LaZrCu2 (P4/mmm)
functional: DFT-r2SCAN
mean Bader basin volume V_Bader of La: 24.2 Å³
mean Bader basin volume V_Bader of Zr: 15.7 Å³
mean Bader basin volume V_Bader of Cu: 20.9 Å³

orthorhombic Ba3Pd2In3 intermetallic (Cmcm, No. 63)
functional: DFT-r2SCAN
mean Bader basin volume V_Bader of Ba: 30.6 Å³
mean Bader basin volume V_Bader of Pd: 29.0 Å³
mean Bader basin volume V_Bader of In: 33.6 Å³

triclinic CaU3Ti8O24 (calcium uranium titanium oxide) (P-1, No. 2)
functional: r²SCAN+U
mean Bader basin volume V_Bader of Ca: 11.8 Å³
mean Bader basin volume V_Bader of U: 15.8 Å³
mean Bader basin volume V_Bader of Ti: 6.9 Å³
mean Bader basin volume V_Bader of O: 13.8 Å³

tetragonal Nb6MnFe intermetallic (I4/mmm, No. 139)
functional: DFT-r2SCAN
mean Bader basin volume V_Bader of Nb: 17.0 Å³
mean Bader basin volume V_Bader of Mn: 15.2 Å³
mean Bader basin volume V_Bader of Fe: 15.9 Å³

orthorhombic VW intermetallic (Imma, No. 74)
functional: DFT-r2SCAN
mean Bader basin volume V_Bader of V: 10.6 Å³
mean Bader basin volume V_Bader of W: 18.4 Å³

monoclinic Pd4Pt3Cu2 intermetallic (C2/m, No. 12)
functional: DFT-r2SCAN
mean Bader basin volume V_Bader of Pd: 14.4 Å³
mean Bader basin volume V_Bader of Pt: 16.7 Å³
mean Bader basin volume V_Bader of Cu: 10.6 Å³

monoclinic YPt2Ge3 (yttrium platinum germanide) (C2/m, No. 12)
functional: DFT-r2SCAN
mean Bader basin volume V_Bader of Y: 14.5 Å³
mean Bader basin volume V_Bader of Pt: 22.7 Å³
mean Bader basin volume V_Bader of Ge: 16.5 Å³

triclinic RbGeNbS5 (P-1, No. 2)
functional: r²SCAN+rVV10
mean Bader basin volume V_Bader of Rb: 28.2 Å³
mean Bader basin volume V_Bader of Ge: 12.4 Å³
mean Bader basin volume V_Bader of Nb: 12.2 Å³
mean Bader basin volume V_Bader of S: 29.4 Å³

A-type thulium oxyorthosilicate
functional: DFT-r2SCAN
mean Bader basin volume V_Bader of Tm: 12.1 Å³
mean Bader basin volume V_Bader of Si: 2.9 Å³
mean Bader basin volume V_Bader of O: 13.9 Å³

C6H2CaO4S (Pbcm)
functional: r²SCAN+rVV10
mean Bader basin volume V_Bader of Ca: 12.4 Å³
mean Bader basin volume V_Bader of H: 5.7 Å³
mean Bader basin volume V_Bader of C: 8.5 Å³
mean Bader basin volume V_Bader of O: 17.3 Å³
mean Bader basin volume V_Bader of S: 20.3 Å³

tetragonal Ce2NiO2Se2 (P-4m2, No. 115)
functional: DFT-r2SCAN
mean Bader basin volume V_Bader of Ce: 17.5 Å³
mean Bader basin volume V_Bader of Ni: 13.0 Å³
mean Bader basin volume V_Bader of O: 11.9 Å³
mean Bader basin volume V_Bader of Se: 26.3 Å³

monoclinic NaPdF3 (sodium palladium fluoride) (P2_1/m, No. 11)
functional: DFT-r2SCAN
mean Bader basin volume V_Bader of Na: 8.6 Å³
mean Bader basin volume V_Bader of Pd: 16.7 Å³
mean Bader basin volume V_Bader of F: 14.5 Å³

La2GdMg3Rh2Pt (Amm2)
functional: DFT-r2SCAN
mean Bader basin volume V_Bader of La: 23.3 Å³
mean Bader basin volume V_Bader of Gd: 19.6 Å³
mean Bader basin volume V_Bader of Mg: 7.8 Å³
mean Bader basin volume V_Bader of Rh: 34.1 Å³
mean Bader basin volume V_Bader of Pt: 42.5 Å³

triclinic CuZnP2O7 (P-1, No. 2)
functional: r²SCAN+U
mean Bader basin volume V_Bader of Cu: 9.8 Å³
mean Bader basin volume V_Bader of Zn: 10.2 Å³
mean Bader basin volume V_Bader of P: 2.8 Å³
mean Bader basin volume V_Bader of O: 13.9 Å³

tetragonal UCo2Ge2 (uranium cobalt germanide) (I4/mmm, No. 139)
functional: DFT-r2SCAN
mean Bader basin volume V_Bader of U: 20.6 Å³
mean Bader basin volume V_Bader of Co: 13.2 Å³
mean Bader basin volume V_Bader of Ge: 16.6 Å³

orthorhombic CaAgIn2Br5 (calcium silver indium bromide) (Cmc2_1, No. 36)
functional: r²SCAN+rVV10
mean Bader basin volume V_Bader of Ag: 22.6 Å³
mean Bader basin volume V_Bader of Ca: 13.8 Å³
mean Bader basin volume V_Bader of In: 30.0 Å³
mean Bader basin volume V_Bader of Br: 35.9 Å³

LaGa2Al (Cmcm)
functional: DFT-r2SCAN
mean Bader basin volume V_Bader of La: 23.6 Å³
mean Bader basin volume V_Bader of Ga: 23.1 Å³
mean Bader basin volume V_Bader of Al: 17.7 Å³

monoclinic MnSb4 (manganese antimonide) (C2/m, No. 12)
functional: r²SCAN+rVV10
mean Bader basin volume V_Bader of Mn: 14.2 Å³
mean Bader basin volume V_Bader of Sb: 32.1 Å³

tetragonal Zr3Ni4Bi4 intermetallic (I-42m, No. 121)
functional: DFT-r2SCAN
mean Bader basin volume V_Bader of Zr: 15.3 Å³
mean Bader basin volume V_Bader of Ni: 17.1 Å³
mean Bader basin volume V_Bader of Bi: 30.2 Å³

orthorhombic Sr2Ag3Sn intermetallic (Pmc2_1, No. 26)
functional: DFT-r2SCAN
mean Bader basin volume V_Bader of Sr: 20.6 Å³
mean Bader basin volume V_Bader of Ag: 28.4 Å³
mean Bader basin volume V_Bader of Sn: 33.3 Å³

Pu3Br3F5 (P-62m)
functional: r²SCAN+U
mean Bader basin volume V_Bader of Pu: 20.9 Å³
mean Bader basin volume V_Bader of Br: 43.9 Å³
mean Bader basin volume V_Bader of F: 15.7 Å³

orthorhombic Cs2NaSbS4 (Fddd, No. 70)
functional: r²SCAN+rVV10
mean Bader basin volume V_Bader of Cs: 42.4 Å³
mean Bader basin volume V_Bader of Na: 9.4 Å³
mean Bader basin volume V_Bader of Sb: 18.9 Å³
mean Bader basin volume V_Bader of S: 39.6 Å³

Mg3Rh2IrSn3 (P-62m)
functional: DFT-r2SCAN
mean Bader basin volume V_Bader of Mg: 5.5 Å³
mean Bader basin volume V_Bader of Rh: 22.9 Å³
mean Bader basin volume V_Bader of Ir: 28.9 Å³
mean Bader basin volume V_Bader of Sn: 22.4 Å³

orthorhombic Mo2RhPt5 intermetallic (Amm2, No. 38)
functional: DFT-r2SCAN
mean Bader basin volume V_Bader of Mo: 12.2 Å³
mean Bader basin volume V_Bader of Rh: 14.4 Å³
mean Bader basin volume V_Bader of Pt: 16.3 Å³

SmMn2O5 mullite
functional: r²SCAN+U
mean Bader basin volume V_Bader of Sm: 14.6 Å³
mean Bader basin volume V_Bader of Mn: 7.8 Å³
mean Bader basin volume V_Bader of O: 12.1 Å³

TiPdIn (Cmcm)
functional: DFT-r2SCAN
mean Bader basin volume V_Bader of Ti: 12.4 Å³
mean Bader basin volume V_Bader of Pd: 19.6 Å³
mean Bader basin volume V_Bader of In: 20.3 Å³

TaPt9Al2 (P4/mmm)
functional: DFT-r2SCAN
mean Bader basin volume V_Bader of Ta: 11.4 Å³
mean Bader basin volume V_Bader of Pt: 17.6 Å³
mean Bader basin volume V_Bader of Al: 5.5 Å³

orthorhombic Nb4W3Rh intermetallic (Pmmm, No. 47)
functional: DFT-r2SCAN
mean Bader basin volume V_Bader of Nb: 14.1 Å³
mean Bader basin volume V_Bader of W: 19.2 Å³
mean Bader basin volume V_Bader of Rh: 19.1 Å³

orthorhombic CsRbAgSb (cesium rubidium silver antimonide) (Ama2, No. 40)
functional: r²SCAN+rVV10
mean Bader basin volume V_Bader of Cs: 40.3 Å³
mean Bader basin volume V_Bader of Rb: 32.1 Å³
mean Bader basin volume V_Bader of Ag: 34.1 Å³
mean Bader basin volume V_Bader of Sb: 49.6 Å³

monoclinic Cu3Ag2Ga8 intermetallic (P2/m, No. 10)
functional: DFT-r2SCAN
mean Bader basin volume V_Bader of Cu: 13.3 Å³
mean Bader basin volume V_Bader of Ag: 20.3 Å³
mean Bader basin volume V_Bader of Ga: 16.8 Å³

monoclinic NH4Ga(NH3)F4 (C2/m, No. 12)
functional: r²SCAN+rVV10
mean Bader basin volume V_Bader of Ga: 6.7 Å³
mean Bader basin volume V_Bader of N: 13.6 Å³
mean Bader basin volume V_Bader of H: 2.7 Å³
mean Bader basin volume V_Bader of F: 14.2 Å³

tetragonal Hf2Pd2Sn intermetallic (P4/mbm, No. 127)
functional: DFT-r2SCAN
mean Bader basin volume V_Bader of Hf: 14.1 Å³
mean Bader basin volume V_Bader of Pd: 21.2 Å³
mean Bader basin volume V_Bader of Sn: 24.0 Å³